crystal & system & theory & remark & C_Q (e²qQ/h) of ¹⁷O [MHz] \\
\hline
indium gallium oxide (amorphous, 1 In per 5 Ga) & O atom (bonded to 3 Ga; 3.84 Å from the defect) at an O vacancy holding one H (charge -1; as H on metal; the missing O was bonded to 1 In and 2 Ga; nearest metals Ga at 1.6 Å, In at 1.7 Å, Ga at 2.2 Å, Ga at 3.3 Å and In at 3.4 Å) & HSE06 on r2SCAN geometries & such values missed their lab check; a learned potential made the glass; metals trap two of the electrons, and in HSE06 such forms are almost never as stable as charge +1; includes a lasting rearrangement of the glass & 6.75 \\